First-principles data

[r2SCAN+rVV10] Pca2₁ ZrO2 with 6.25% Ge on the cation sites, (001) film at -2% biaxial strain, one quasi-random Zr30Ge2O64 cell, uniform polarization reversal through the tetragonal structure (remark: not checked against measurements): switching barrier = 27.5 meV per formula unit, energy of the reversed state relative to the start, with the dopants left in place = 10.3 meV per formula unit, spontaneous polarization (half the charge switched along c) = 51.7 μC/cm²
[GGA-PBEsol] w-Al0.75Sc0.25N:Ga with Ga at 16.7% of cation sites, (0001) film at +3% biaxial strain, one quasi-random Al28Sc12Ga8N48 cell, lowest unconstrained path found for polarization reversal in 48 formula units (remark: not checked against measurements): switching barrier = 54.7 meV per formula unit
[r2SCAN+rVV10] polar orthorhombic (Pca21) Hf0.5Zr0.5O2 with Ge on 6.25% of the cation sites, (111) film at +2% biaxial strain, one quasi-random Hf15Zr15Ge2O64 cell, uniform polarization reversal with the polar and spacer layers swapping roles (remark: not checked against measurements; another path to the same state is lower): switching barrier = 33.7 meV per formula unit
[GGA-PBEsol] wurtzite AlN with Y on 25% of the cation sites, stress-free, one quasi-random Al36Y12N48 cell, lowest unconstrained path found for polarization reversal in 48 formula units (remark: not checked against measurements): switching barrier = 59.5 meV per formula unit
[GGA-PBEsol] Pca2₁ ZrO2 with 3.12% C on the cation sites, stress-free, one quasi-random Zr31CO64 cell, uniform polarization reversal with oxygen crossing the cation planes, through Pbcm (remark: not checked against measurements): switching barrier = 195.3 meV per formula unit, energy of the reversed state relative to the start, with the dopants left in place = 0.0 meV per formula unit, spontaneous polarization (half the charge switched along c) = 68.8 μC/cm²
[r2SCAN+rVV10] Pca2₁ ZrO2 with 6.25% Ce on the cation sites, (111) film at +3% biaxial strain, one quasi-random Zr30Ce2O64 cell, uniform polarization reversal with the polar and spacer layers swapping roles (remark: not checked against measurements): switching barrier = 8.6 meV per formula unit, energy of the reversed state relative to the start, with the dopants left in place = 0.0 meV per formula unit, spontaneous polarization (half the charge switched along c) = 39.9 μC/cm², spontaneous polarization (normal to the film) = 22.4 μC/cm²
[r2SCAN+rVV10] Pca2₁ ZrO2 with 3.12% Mn on cation sites, compensated by vacancies on 1.56% of O sites, stress-free, one quasi-random Zr31MnO63 cell, lowest unconstrained path found for polarization reversal in 32 formula units (remark: not checked against measurements): switching barrier = 29.8 meV per formula unit
[HSE06 on r2SCAN+rVV10 geometries] w-AlN:Er with Er at 33.3% of cation sites, stress-free, one quasi-random Al32Er16N48 cell, uniform polarization reversal through the layered hexagonal structure (remark: not checked against measurements): switching barrier = 201.0 meV per formula unit
[GGA-PBEsol] w-AlN:Sc with Sc at 33.3% of cation sites, (0001) film at 0% biaxial strain, one quasi-random Al32Sc16N48 cell, lowest unconstrained path found for polarization reversal in 48 formula units (remark: not checked against measurements): switching barrier = 59.9 meV per formula unit
[LDA] Hf0.5Zr0.5O2 (polar orthorhombic, No. 29) doped with Lu and Ta on 3.12% and 3.12% of the cation sites respectively, stress-free, one quasi-random Hf15Zr15LuTaO64 cell, uniform polarization reversal through the tetragonal structure (remark: not checked against measurements): switching barrier = 55.0 meV per formula unit, energy of the reversed state relative to the start, with the dopants left in place = -0.6 meV per formula unit, spontaneous polarization (half the charge switched along c) = 56.6 μC/cm²
[GGA-PBEsol] ZrO2 (polar orthorhombic, No. 29) doped with In and Nb on 6.25% and 6.25% of the cation sites respectively, stress-free, one quasi-random Zr28In2Nb2O64 cell, uniform polarization reversal with oxygen crossing the cation planes, through Pbcm (remark: not checked against measurements): switching barrier = 127.8 meV per formula unit, energy of the reversed state relative to the start, with the dopants left in place = 1.3 meV per formula unit, spontaneous polarization (half the charge switched along c) = 66.6 μC/cm²
[GGA-PBEsol] polar orthorhombic (Pca21) HfO2 with Pb on 9.38% of the cation sites and compensating vacancies on 4.69% of the O sites, stress-free, one quasi-random Hf29Pb3O61 cell, uniform polarization reversal with oxygen crossing the cation planes, through Pbcm (remark: not checked against measurements): switching barrier = 127.2 meV per formula unit, energy of the reversed state relative to the start, with the dopants left in place = 0.9 meV per formula unit, spontaneous polarization (half the charge switched along c) = 62.9 μC/cm²
[r2SCAN+rVV10] Y,Ti-codoped polar orthorhombic (Pca2_1) HfO2 with Y on 6.25% and Ti on 3.12% of the cation sites and compensating vacancies on 1.56% of the O sites, stress-free, one quasi-random Hf29Y2TiO63 cell, uniform polarization reversal with oxygen crossing the cation planes, through Pbcm (remark: not checked against measurements): switching barrier = 155.6 meV per formula unit, energy of the reversed state relative to the start, with the dopants left in place = 6.3 meV per formula unit, spontaneous polarization (half the charge switched along c) = 68.2 μC/cm²
[GGA-PBEsol] wurtzite Al0.75Sc0.25N with La on 16.7% of the cation sites, (0001) film at +3% biaxial strain, one quasi-random Al28Sc12La8N48 cell, uniform polarization reversal through the layered hexagonal structure (remark: not checked against measurements): switching barrier = 147.3 meV per formula unit, energy of the reversed state relative to the start, with the dopants left in place = 2.0 meV per formula unit, spontaneous polarization (half the charge switched along c) = 84.3 μC/cm²
[r2SCAN+rVV10] polar orthorhombic (Pca21) ZrO2 with Si on 6.25% of the cation sites, (111) film at -2% biaxial strain, one quasi-random Zr30Si2O64 cell, lowest unconstrained path found for polarization reversal in 32 formula units (remark: not checked against measurements; the polar phase is strongly distorted; may be too low): switching barrier = 51.9 meV per formula unit
[r2SCAN+rVV10] w-GaN:B with B at 16.7% of cation sites, (0001) film at -2% biaxial strain, one quasi-random Ga40B8N48 cell, uniform polarization reversal through the layered hexagonal structure (remark: not checked against measurements): switching barrier = 458.0 meV per formula unit, energy of the reversed state relative to the start, with the dopants left in place = 5.1 meV per formula unit
[HSE06 on r2SCAN+rVV10 geometries] polar orthorhombic (Pca21) ZrO2 with Sb on 12.5% of the cation sites and compensating vacancies on 3.12% of the O sites, stress-free, one quasi-random Zr28Sb4O62 cell, uniform polarization reversal through the tetragonal structure (remark: not checked against measurements; probably an upper bound): switching barrier = 35.0 meV per formula unit
[HSE06 on r2SCAN+rVV10 geometries] w-AlN:Yb with Yb at 33.3% of cation sites, stress-free, one quasi-random Al32Yb16N48 cell, lowest unconstrained path found for polarization reversal in 48 formula units (remark: not checked against measurements): switching barrier = 40.0 meV per formula unit
[r²SCAN] Pca2₁ ZrO2 with 6.25% Gd on cation sites, compensated by vacancies on 1.56% of O sites, (001) film at +1% biaxial strain, one quasi-random Zr30Gd2O63 cell, uniform polarization reversal through the tetragonal structure (remark: not checked against measurements): switching barrier = 25.4 meV per formula unit, energy of the reversed state relative to the start, with the dopants left in place = 13.8 meV per formula unit, spontaneous polarization (half the charge switched along c) = 42.7 μC/cm²
[GGA-PBEsol] wurtzite GaN with substitutional Zn (4.17% of cations) and substitutional O (4.17% of anions), stress-free, one quasi-random Ga46Zn2N46O2 cell, uniform polarization reversal through the layered hexagonal structure (remark: not checked against measurements): switching barrier = 442.3 meV per formula unit, energy of the reversed state relative to the start, with the dopants left in place = -0.1 meV per formula unit
[LDA] HfO2 (polar orthorhombic, No. 29) doped with In and Ta on 3.12% and 3.12% of the cation sites respectively, stress-free, one quasi-random Hf30InTaO64 cell, uniform polarization reversal with oxygen crossing the cation planes, through Pbcm (remark: not checked against measurements): switching barrier = 161.1 meV per formula unit, energy of the reversed state relative to the start, with the dopants left in place = -0.1 meV per formula unit, spontaneous polarization (half the charge switched along c) = 67.6 μC/cm²
[RPA@r2SCAN on r2SCAN+rVV10 geometries] orthorhombic Pca2₁ HfO2, (001) film at -2% biaxial strain, uniform polarization reversal through the tetragonal structure (remark: not checked against measurements): switching barrier = 85.4 meV per formula unit
[LDA] wurtzite-type AlN with magnesium substituted on 16.7% and silicon on 16.7% of the cation sites, stress-free, one quasi-random Al32Mg8Si8N48 cell, uniform polarization reversal through the layered hexagonal structure (remark: not checked against measurements): switching barrier = 203.5 meV per formula unit, energy of the reversed state relative to the start, with the dopants left in place = 0.6 meV per formula unit, spontaneous polarization (half the charge switched along c) = 135.6 μC/cm²
[r²SCAN] wurtzite-type AlN with magnesium substituted on 25% and tantalum on 12.5% of the cation sites, (0001) film at +1% biaxial strain, one quasi-random Al30Mg12Ta6N48 cell, lowest unconstrained path found for polarization reversal in 48 formula units (remark: not checked against measurements): switching barrier = 57.0 meV per formula unit
[r²SCAN] w-AlN:Gd with Gd at 8.33% of cation sites, (0001) film at +2% biaxial strain, one quasi-random Al44Gd4N48 cell, uniform polarization reversal through the layered hexagonal structure (remark: not checked against measurements): switching barrier = 294.7 meV per formula unit, energy of the reversed state relative to the start, with the dopants left in place = 0.7 meV per formula unit
[r2SCAN+rVV10] Pca2₁ ZrO2 with 6.25% Cr on cation sites, compensated by vacancies on 1.56% of O sites, stress-free, one quasi-random Zr30Cr2O63 cell, uniform polarization reversal with the polar and spacer layers swapping roles (remark: not checked against measurements): switching barrier = 34.9 meV per formula unit, energy of the reversed state relative to the start, with the dopants left in place = 19.3 meV per formula unit, spontaneous polarization (half the charge switched along c) = 45.7 μC/cm²
[HSE06 on r2SCAN+rVV10 geometries] polar orthorhombic (Pca21) ZrO2 with Ca on 3.12% of the cation sites and compensating vacancies on 1.56% of the O sites, (111) film at +3% biaxial strain, one quasi-random Zr31CaO63 cell, uniform polarization reversal with oxygen crossing the cation planes, through Pbcm (remark: not checked against measurements): switching barrier = 174.2 meV per formula unit
[r²SCAN] polar orthorhombic (Pca21) ZrO2 with La on 3.12% of the cation sites and Ta on 3.12% of the cation sites, stress-free, one quasi-random Zr30LaTaO64 cell, uniform polarization reversal with the polar and spacer layers swapping roles (remark: not checked against measurements; the saddle didn't fully converge; another path to the same state is lower): switching barrier = 64.6 meV per formula unit
[HSE06 on r2SCAN+rVV10 geometries] Ga,Sc-codoped polar orthorhombic (Pca2_1) ZrO2 with Ga on 3.12% and Sc on 3.12% of the cation sites and compensating vacancies on 1.56% of the O sites, stress-free, one quasi-random Zr30GaScO63 cell, uniform polarization reversal through the tetragonal structure (remark: not checked against measurements): switching barrier = 35.9 meV per formula unit
[HSE06 on r2SCAN+rVV10 geometries] wurtzite AlN with Zn on 6.25% of the cation sites and W on 2.08% of the cation sites, stress-free, one quasi-random Al44Zn3WN48 cell, lowest unconstrained path found for polarization reversal in 48 formula units (remark: not checked against measurements): switching barrier = 73.3 meV per formula unit
[HSE06 on r2SCAN+rVV10 geometries] Pca2₁ ZrO2 with 12.5% Fe on cation sites, compensated by vacancies on 3.12% of O sites, stress-free, one quasi-random Zr28Fe4O62 cell, uniform polarization reversal with oxygen crossing the cation planes, through Pbcm (remark: not checked against measurements; includes an atom's hop to another site; an electronic state is unsure): switching barrier = 151.4 meV per formula unit
[r2SCAN+rVV10] Ga0.75Sc0.25N in the wurtzite structure with 2.08% of its cations and 2.08% of its nitrogen atoms removed to form compensating vacancies, stress-free, one quasi-random Ga35Sc12N47 cell, lowest unconstrained path found for polarization reversal in 48 formula units (remark: not checked against measurements): switching barrier = 88.2 meV per formula unit